compound, symmetry, system, theory, result
Sr8Pd5Au, I-4, "Au_i^{×} center, 28 atoms/cell", DFT-HSE06, mean density of states in a window of roughly ±0.4 eV centred on EF 0.390 states/eV per atom
TaCo2Al, Fm-3m, "Ca substituting for Ta, 1 in 8", DFT-PBEsol, mean density of states in a window of roughly ±0.4 eV centred on EF 0.558 states/eV per atom; spin polarisation in the vicinity of the Fermi level 13.27 %; net μ_spin per cell 12.58 μ_B; maximum local spin moment 0.883 μ_B